[r2SCAN with HSE06 band edges] Mg2GaSbN4 in Pmn2_1, V_N, lattice site 2a (0 0.34 0.13), host decomposition products as atomic reservoirs (remark: further charges may be stable): E_form (E_F at midgap) = 0.97 eV
[r2SCAN meta-GGA] Y4HfN5 in I4, (101) surface, ending in Y over N, Y, N and Hf: work function φ = 3.15 eV
[r2SCAN+rVV10 with HSE06 band edges] InGa2Te3 in C2/m, Br_Te, 4i site, fractional coordinates 0.47, 0, 0.68, growth regime where this defect forms most readily: E_form (E_F at midgap) = 0.75 eV
[HSE06 hybrid DFT] LiZn(CO3)(OH) in Pmn21, Cl on O's site, site 2a at 0 0.53 0.94: (1+/1-) charge transition level above the VBM = 4.47 eV, (1+/1-) charge transition level below the CBM = 1.46 eV
[HSE06 hybrid DFT] Ba3AsN in C2/m, (100) surface, ending in BaAs over 2 Ba, from the bulk band edges: EA = 1.48 eV
[r2SCAN meta-GGA] (10-11)-oriented TiMo2AlC2 surface in P6_3/mmc, terminated by Al (out of AlC) over Mo, Mo, C (out of AlC), Ti, C, AlC and Mo and, on the other side, terminated by Mo over C, Al (out of AlC), Mo, Ti, Mo, C (out of AlC) and C: mean surface energy γ = 2.26 J m-2, mean direction-averaged surface stress (tensile positive) = 2.5 N/m
[r2SCAN with HSE06 band edges] calcium cyanamide (CaCN2) in R-3m, V_Ca, under the most favorable growth conditions for the defect: E_form (E_F at midgap) = 3.40 eV
[HSE06 hybrid DFT] (110)-oriented stannite Cu2CdSnTe4 surface, terminated by Cu2Te2 over CdSnTe2, from the bulk band edges: EA = 4.89 eV